Calculated properties

[HSE] zinc-blende GaAs [F-43m], O on As's site, net spin 0 μB at charge +1 and 1 μB at charge 0 (remark: one charge is never the lowest (negative U); such values missed their lab check): emission linewidth at 0 K for hole capture by the 0 charge state = 0.18 eV
[optB88-vdW//rev-vdW-DF2] reaction Rh(EtCp)(CO)2(g) + 0.4565 (CH3)3CNH2(g) → Rh(s) + 1.196 cyclo[C(CHCH3)CHCHCHCH](g) + 2 HCHO(g) + 0.4565 HCN(g) (remark: this method missed its lab check, putting depositions too far uphill): ΔE_rxn (electronic) = 3.53 eV, Gibbs free energy of reaction at 200 °C and 1 bar partial pressure of each gas = 1.63 eV, Gibbs free energy of reaction at 300 °C and 1 bar partial pressure of each gas = 1.30 eV, Gibbs free energy of reaction at 400 °C and 1 bar partial pressure of each gas = 0.96 eV
[r2SCAN on r2SCAN+rVV10 geometries] (101) surface of α-cristobalite SiO2 with a single-silanol density of 4.9 nm⁻², Ir atom (in a molecule with no bond to the surface; bonded to 9 C) of intact adsorbed (1,3-cyclohexadiene)(methylcyclopentadienyl)iridium, coverage = 0.61/nm2: initial-state Bader charge of Ir (no core hole) = 0.45 e, Bader charge of Ir with the core hole (hole charge included) = 0.39 e, screening electrons gained by the adsorbate with the core hole (Bader count, which overstates charge transfer) = 0.06
[r2SCAN-D4/SMD//B3LYP-D4] the aqueous oxidation of the Si-Si bond of Si(OH)3-Si(GeH3)3 (a cluster model of SiGe) by H2O2, 3 further explicit waters, etchant at 1 mol/L, multistep oxidation (remark: this method missed its lab check; in ωB97M-V/SMD it lies below a neighboring minimum, so is no barrier from that side): ΔG‡(TS1) vs. separated reactants (Si–O formation + H transfer, 25 °C) = 52.5 kJ mol⁻¹
[RPBE ΔSCF on r2SCAN+rVV10 geometries] bare, unpassivated (100) TiN, surface Ti atom (bonded to 5 N, and to N of the adsorbate; level with the adsorbate-free surface's top heavy atom; one of 2 alike) beside the adsorbed product of the step SiH(NMe2)3 → SiH(NMe2)2* + NMe2*, coverage = 0.86/nm2 (remark: its lab check passed, but had no case like this; the program warned about the relaxation's electronic state; its calibration, in a metal, may not carry over; the product may have lower forms): Ti 2p3/2 core-level binding energy relative to EF (calibrated against one experimental peak) = 454.96 eV
[rev-vdW-DF2//r2SCAN+rVV10] six-coordinated surface site of GaF3(01-12), reaction Ga* + 3 F* + 3 Hhfac(g) → Ga vacancy + Ga(hfac)3(g) + 3 HF(g) at a top Ga atom (originally bonded to 6 F), cell area 2.01 nm² (remark: r2SCAN+rVV10 missed its lab check on which materials etch): overall reaction energy, normalised to the number of atoms removed = 2.43 eV
[HSE] polar orthorhombic (Pca21) ZrO2 with Na on 6.25% of the cation sites and compensating vacancies on 4.69% of the O sites, stress-free, one quasi-random Zr30Na2O61 cell (remark: not checked against measurements): lattice parameter a = 5.245 angstrom, unit-cell dimension along the b axis = 5.068 angstrom, c-axis lattice parameter = 5.132 angstrom
[HSE] MgAl2O4 spinel [Fd-3m], P on O's site: distance between P and its nearest neighbor O in the +3 charge state = 1.72 angstrom, distance of the P atom from the lattice site, charge +3 = 1.15 angstrom, distance between P and its nearest neighbor Mg in the +1 charge state = 2.35 angstrom, distance of the P atom from the lattice site, charge +1 = 0.60 angstrom, distance between P and its nearest neighbor Al in the 0 charge state = 2.27 angstrom, distance of the P atom from the lattice site, charge 0 = 0.47 angstrom
[PBEsol ΔSCF on r2SCAN+rVV10 geometries] aminated monoclinic HfO2(001), with 3.8 bridging NH2 and 3.8 bridging OH per nm², F atom (bonded to B) of intact adsorbed BF3, coverage 0.95 per nm² (remark: not checked against measurements; the surface is metastable, as it has a lower form): EB(F 1s) − EB(F 1s, F bonded to B in BF3 gas) = -4.33 eV
[r²SCAN] amorphous In-Ga-Zn-O (In:Ga:Zn = 2:3:1), O atom (bonded to 1 In, 1 Ga and 1 Zn; 3.05 Å from the defect) at an O vacancy holding one H (charge -1; as H on metal; the missing O was bonded to 1 In, 2 Ga and 1 Zn; nearest metals Ga at 1.6 Å, Ga at 1.8 Å, Zn at 2.5 Å, In at 2.8 Å and Ga at 3.3 Å) (remark: not checked against measurements; a learned potential made the glass; metals trap two of the electrons, and in HSE06 such forms are almost never as stable as charge +1; without the cell's charged background, about 0.2 eV higher per unit of positive charge; with the core hole its sign may differ): O 1s binding energy shift in the initial-state approximation, relative to the O mean in the pristine film = -0.32 eV, initial-state O 1s core-level binding energy shift relative to the same atom in the defect-free structure = -0.26 eV
[harmonic transition-state theory on RPBE//rev-vdW-DF2] the reaction Ru(cymene)(tmm)* → Ru(cyclo[C(C(CH3)2)CHCHC(CH3)CHCH])(tmm)* + H* on Ru(0001) precovered with 3.8 NH per nm², 1.59 nm² cell, cymene: p-cymene, tmm: trimethylenemethane (remark: any barrier to entering the layer is left out; may be too fast, as any rise to the separated fragments isn't counted): log10 of the reactive sticking probability at 300 °C, assuming no blocking by the layer = -26.4
[TASK on r2SCAN+rVV10 geometries] a shorted capacitor of wurtzite Al0.67Sc0.33N (0001) between Ru(0001) electrodes, 8 cation planes thick, ordered alloy with zigzag chains of the rarer cation, hcp Ru strained to fit the film, abrupt single-domain model, with 2/3 N added for each outermost cation at its top interface, polarized away from the top interface (remark: not checked against measurements): out-of-plane internal field E_int in the film (positive if parallel to the polarization) = -5.3 MV/cm
[r²SCAN] 4H-silicon carbide [P63mc, #186], beryllium-for-silicon substitution neighboring a fluorine interstitial, ground-state structure at each charge state q (remark: not checked against measurements): lowest principal elastic dipole moment at charge 0 (positive sign: defect expands the lattice) = 5.0 eV, middle principal value of the elastic dipole tensor Pij at q = 0 (positive = expands the crystal) = 10.4 eV, largest principal value of the elastic dipole tensor in charge state 0 (positive for lattice expansion) = 22.5 eV
[HSE] tetragonal lead titanium oxide, bismuth-for-titanium substitution, using elemental reference phases for the atomic chemical potentials (remark: a hybrid suits this metal reservoir poorly; not checked against measurements): energy of defect formation with the Fermi level at the gap centre = 7.61 eV, equilibrium charge state for a mid-gap Fermi level = -1 e, E_f(q = +1, EF = E_VBM) = 7.28 eV, E_f(q = -1, EF = E_VBM) = 9.17 eV
[r2SCAN+rVV10] initially uncovered monoclinic-phase WO3 (001) facet following adsorption of 3.7 HBr per square nanometre, cell area 1.08 nm²: q_O from Bader analysis before modification, averaged over surface O that will bond to 1 added H = -0.79 e, mean QTAIM (Bader) atomic charge of surface O in the modified surface, 1 added H attached = -1.07 e
[r2SCAN ΔSCF on r2SCAN+rVV10 geometries] Al2O3(1-102) (α phase, clean surface), surface O atom (bonded to H and 3 Al; donating an H bond to Cl; 0.1 Å above the adsorbate-free surface's top heavy atom) beside reacted HCl (split into Cl (on Al) and H (on O)), coverage = 0.82/nm2 (remark: its lab check passed, but had no case like this; other products may be lower): O 1s BE (vs. E_vac of the adsorbate-free surface, one-point calibration to experiment) = 537.77 eV, O 1s core-level shift with respect to the substrate line = 1.75 eV, O 1s XPS shift due to initial-state effects, measured from the substrate's own peak = 1.33 eV, relaxation contribution to the O 1s chemical shift with respect to the substrate peak = 0.42 eV
[HSE] Si vacancy with added 2 H near the interface of pseudomorphic Si0.75Ge0.25 on Si(001), at a depth of 3.4 Å in the Si from interface 1 (remark: one site in one model; this method missed its lab check): Fermi level position above the Si0.75Ge0.25 VBM where the stable charge state changes between 0 and -1 = 0.63 eV
[HSE06 on r2SCAN geometries] amorphous Ga-Zn mixed oxide with a molar Ga-to-Zn ratio of 2:1, O atom (bonded to 3 Ga; 2.67 Å from the defect) at interstitial H (charge -1; as a hydroxyl; nearest metals Ga at 2.2 Å, Ga at 2.2 Å, Zn at 2.4 Å, Ga at 2.9 Å and Ga at 3.1 Å) (remark: such values missed their lab check; a learned potential made the glass; metals trap two of the electrons): C_Q(¹⁷O) = 5.90 MHz
[r²SCAN] anatase TiO2 (I41/amd) with Sn on 1.56% of the Ti sites (4.6×10²⁰ cm⁻³), periodic array of neutral dopants, at the undoped r2SCAN lattice, no spin-orbit coupling (remark: not checked against measurements): valence-band shift ΔEv relative to the undoped crystal, aligned at the host cores = -0.005 eV, Bloch spectral weight of the VB edge = 100 %, atom-projected weight of Sn at the valence band edge EV = 0.0 %, change in CBM energy due to doping, with the host atom cores as reference = 0.023 eV, Bloch spectral weight of the CB edge = 97 %, Sn contribution to the conduction band minimum = 0.0 %
[r²SCAN] amorphous In-Zn mixed oxide with a molar In-to-Zn ratio of 1:5, Zn atom (bonded to 4 O; 2.61 Å from the defect) at an O vacancy holding two H (charge +2; as one H on metal and a hydroxyl; the missing O was bonded to 2 In and 2 Zn; nearest metals Zn at 1.8 Å, In at 2.4 Å, In at 2.4 Å, Zn at 2.8 Å and Zn at 3.6 Å) (remark: such values missed their lab check; a learned potential made the glass): ⁶⁷Zn quadrupole coupling C_Q (eQV_zz/h) = -22.3 MHz, asymmetry parameter η of the electric field gradient tensor = 0.42
[HSE] silicon-I, substitutional indium dopant neighboring a nickel interstitial, N↑ − N↓ equivalent to 0 μB at q = +1 and 1 μB at q = 0: transition level ε(+/0) measured from the VBM = 0.11 eV, transition level ε(+/0) measured down from the CBM = 1.03 eV
[RPBE//rev-vdW-DF2] SiH3OC(CH3)(CHC(CH3)(O))* → acac* + SiH3* on Ir(100), acac: acetylacetonate (remark: a lower, chelated state may have been missed; the path may rise further; it probably has a faster way to split; only an estimate, as no saddle converged; a reactant or product has no intact minimum; further bonds break past the saddle): activation energy from the adsorbed reactant = 0.25 eV
[RPBE] boron interfacial diffusion at the coincidence-lattice interface of Cu(111) against Si3N4(0001) in its β phase, 9:1 coincidence cell, rotation angle 0°, Si3N4 strained by -0.3% and -0.3% (remark: the same calculation in r2SCAN missed its lab check; an idealized interface; a path might leave an antisite behind): sum of migration energy along [-101] and any defect formation energy = 0.99 eV, sum of migration energy along [1-21] and any defect formation energy = 0.99 eV, activation energy in the easiest direction minus the bulk value = 0.11 eV, Qgb,min − Q_bulk + E_seg = -0.78 eV
[r2SCAN ΔSCF on r2SCAN+rVV10 geometries] clean monoclinic ZrO2(-111) surface, C atom (bonded to 2 O, and to O and Zr of the surface) of intact adsorbed CO2, coverage = 0.75/nm2 (remark: not checked against measurements): initial-state contribution to the C 1s core-level shift relative to C bonded to 2 O in gas-phase CO2 = -0.09 eV